DFT results

formula & symmetry & case & theory & remark & defect formation enthalpy ΔHf [eV] \\
\hline
Ti₃Ga₅ & Pmmm & neutral vacant gallium site (site 1 of 4), 32-atom cell, Ga-rich & hybrid DFT (HSE06) & doubtful: it includes the strain energy of another functional's geometry & 1.18 \\
FeCoNi₄S₈ & I4̄m2 & neutral vacant sulfur site (next to 1 Fe and 3 Ni), 28-atom cell, from the pure elements & DFT (r2SCAN) & doubtful: the cells may be in different spin or electronic states, so their differences needn't come from the stated change & 0.73 \\
CsAgZrF6 & P312 & neutral Ar interstitial, 27-atom cell, from the pure elements & hybrid DFT (HSE06) & doubtful: it includes the strain energy of another functional's geometry & 0.42 \\
In₂Ga₂Se₃Te & - & neutral vacant selenium site (site 2 of 3) in a sheet, 32-atom cell, from the pure elements & hybrid DFT (HSE06) & doubtful: it includes the strain energy of another functional's geometry & 2.41 \\
Fe₁₂CoGe₃ & Pm3̄m & neutral germanium-on-iron antisite defect (site 1 of 3), 32-atom cell, from the pure elements & DFT-PBEsol & - & -0.78 \\
Hf₂In₄Ga & P4/mbm & neutral vacant gallium site, 28-atom cell, from the pure elements & DFT-PBEsol & - & 2.41 \\
Sc2Pd5Au5 & C2/m & neutral Pd vacancy (next to 5 Au, 4 Pd and 3 Sc), 36-atom cell, from the pure elements & r2SCAN+SOC & doubtful: it includes the strain energy of another functional's geometry & 1.49 \\
In₃AlAs₂Sb₂ & P1 & neutral vacant antimony site (next to 1 Al and 3 In), 32-atom cell, from the pure elements & MACE-MPA-0 (machine-learned potential) & - & 1.79 \\
CoPt2Ni & Pmm2 & neutral Pt vacancy (next to 4 Co, 2 Ni and 6 Pt), 32-atom cell, from the pure elements & DFT-PBEsol & - & 1.89 \\
rubidium tellurate & I4/mmm & neutral interstitial hydrogen atom, 35-atom cell, from the pure elements & DFT (r2SCAN) & - & 0.20 \\
ZrCrGe & P31m & neutral zirconium-on-chromium antisite defect, 27-atom cell, from the pure elements & r2SCAN+rVV10 & - & -0.12 \\
Ta₃NbW₂Ru₂ & Pmm2 & neutral ruthenium-on-tungsten antisite defect, 32-atom cell, from the pure elements & DFT (r2SCAN) & - & -0.42 \\
ScTeI & P3m1 & neutral Te-on-I antisite, 27-atom cell, from the pure elements & r2SCAN+D3(BJ) & - & 1.67 \\
Ca₂MnGe₂ & C2/m & neutral interstitial hydrogen atom, 30-atom cell, from the pure elements & DFT (r2SCAN) & - & -0.44 \\
Hf₄ZrSe₆Te₄ & P3m1 & neutral selenium interstitial, 45-atom cell, from the pure elements & r2SCAN+D3(BJ)-ATM & doubtful: it includes the strain energy of another functional's geometry & 1.50 \\
LaPd₅Al₂ & I4/mmm & neutral vacant aluminum site, 32-atom cell, from the pure elements & MACE-MPA-0 (machine-learned potential) & - & 2.14 \\
SrIr₂Si₂ & I4/mmm & neutral vacant iridium site, 25-atom cell, from the pure elements & DFT-PBEsol & - & 2.50 \\
Sr₂CaPt₈Pd & C2/m & neutral vacant platinum site (7-fold site), 36-atom cell, from the pure elements & vdW-DF2 & doubtful: it includes the strain energy of another functional's geometry & 0.65 \\
Sc₂AsSe & P4/mmm & neutral vacant selenium site, 32-atom cell, from the pure elements & r2SCAN+SOC & doubtful: it includes the strain energy of another functional's geometry & 4.29 \\
MnCoGe & P31m & neutral vacant cobalt site, 27-atom cell, from the pure elements & MACE-MPA-0 (machine-learned potential) & - & 0.84 \\
H₂HgNCl & Pmma & neutral vacant nitrogen site, 40-atom cell, from the pure elements & HSE06+D3(BJ) & doubtful: it includes the strain energy of another functional's geometry & 3.26 \\
ScAl2B3N6 & Cm & neutral B interstitial, 36-atom cell, from the pure elements & DFT (r2SCAN) & doubtful: a reported test of magnetic order or of stability may not show what is said of it & 0.55 \\
Zr₅S₈ & R3̄m & neutral vacant sulfur site (4-fold site), 26-atom cell, Zr-rich & DFT-PBEsol & - & 1.04 \\
ZrNiSi & Pnma & neutral Zr-on-Ni antisite, 24-atom cell, from the pure elements & hybrid DFT (HSE06) & doubtful: it includes the strain energy of another functional's geometry & 2.73 \\